Calculated properties

| crystal | space group | method | net magnetic moment μ [Bohr magnetons per atom] |
|---|---|---|---|
| La2 Pd1 Sr1 | Cmcm | r2SCAN | 0.20 |
| Cu1 La1 O3 Rb1 | C2/m | r2SCAN | 0.00 |
| ordered Ta0.75Nb0.25Fe2 | R3m | r2SCAN | 1.42 |
| Ba2 O4 Y1 | I4/mmm | r2SCAN | 0.14 |
| Al1 Co1 Mg14 O16 | Pmmm | r2SCAN+U | 0.00 |
| Ba8Rh3RuO16 | I4/mmm | r2SCAN | 0.18 |
| Mo2 Nb1 Ti2 | R-3m | r2SCAN | 0.06 |
| Cr1 Mg2 O8 Ta2 | P-1 | r2SCAN+U | 0.00 |
| B1 F5 Mn1 | C2/c | r2SCAN+U | 0.00 |
| Mg1 Ni6 Sc12 | Im-3 | r2SCAN | 0.13 |
| Co4 Sc1 Si2 | P42/mnm | r2SCAN | 0.80 |
| Ir1 O6 Sn1 Sr2 | P21/c | r2SCAN | 0.00 |